DFT results

compound & symmetry & functional & distance to the next valence band [eV] \\
\hline
K3Mg2H7 & I4/mmm & r2SCAN & 0.16 \\